Computed values

| formula | symmetry | theory | G [GPa] | Young's modulus [GPa] |
|---|---|---|---|---|
| Zn3MnS4 | P-4m2 | r2SCAN | 30 | 79 |
| InS (indium monosulfide) | Pnnm | r2SCAN | 19 | 47 |
| MnFe4Al3 | P4/mmm | r2SCAN | 71 | 179 |
| Ba4Hf3O10 | I4/mmm | r2SCAN | 82 | 206 |
| Li2GeO3 (lithium metagermanate) | Cmc2_1 | r2SCAN | 45 | 112 |
| Ba3In2WO9 | P-3m1 | r2SCAN+rVV10 | 80 | 203 |
| Bi2CdO5 | Pbca | r2SCAN | 38 | 100 |
| Li4BaBi2 | R-3m | r2SCAN+rVV10 | 23 | 54 |
| Dy2CuGe4O12 | P-1 | r2SCAN+rVV10 | 45 | 118 |
| CaLaFeTaO6 | Pc | r2SCAN+U | 60 | 160 |
| LaRu4Sb12 | Im-3 | r2SCAN | 57 | 144 |
| Ca2SiB2O7 | P-421m | r2SCAN | 94 | 235 |